φ-AgIn₂; r2SCAN; density of electronic states g(E) within roughly 0.2 eV on either side of the Fermi level: 0.388 states/eV per atom
TiPdAu₂ (space group Pmmn, No. 59), (001)-oriented surface, 9.9 Å thick; EAM (force field); surface energy σ: 1.1 J m⁻²